r2SCAN+rVV10 with HSE06 band edges gives hexagonal Ti2InN(0001) on cubic SiGe(110) (remark: this method failed a lab check: a barrier's change between two metals on one substrate) an electron barrier of 0.58 eV and a hole barrier of 0.43 eV.